Simulation summary

A surface Al atom (bonded to 5 O; 1.1 Å below the adsorbate-free surface's top heavy atom; one of 2 alike) beside reacted NF3 (split into NO (with O from the slab, with no bond to the surface) and 3 × F (on Al)) on bare, unpassivated (0001) surface of the α polymorph of Al2O3 (adsorbate coverage of 0.73 per nm²) was studied in PBEsol ΔSCF on r2SCAN+rVV10 geometries (remark: its lab check passed, but had no case like this; its calibration, in a metal, may not carry over; other products may be lower), where its Al 2p3/2 BE (vs. E_vac of the adsorbate-free surface, one-point calibration to experiment) equals 78.60 eV.